reaction MoCp(CO)2(NO)* → Mo(CO)2(NO)* + (Cp)* on Mo(110) precovered with 4.6 NH per nm², surface cell area 1.75 nm² by RPBE//rev-vdW-DF2 (remark: the barrier may be far too high, as the path may not begin at the reactant's lowest pose; DFT didn't follow the whole path; the clean surface's value is doubtful) => transition-state energy relative to that on the clean surface, both referenced to the gas phase 0.79 eV
cubic ordered In0.25Al0.75P [P-43m, #215], chromium on the indium site (Cr_In), chemically ordered alloy by DFT (r2SCAN) => d_min(Cr–P), q = +1 2.33 Å, displacement of Cr from the lattice site in charge state +1 0.02 Å, d_min(Cr–P), q = 0 2.38 Å, displacement of Cr from the lattice site in charge state 0 0.10 Å, d_min(Cr–P), q = -1 2.41 Å, displacement of Cr from the lattice site in charge state -1 0.00 Å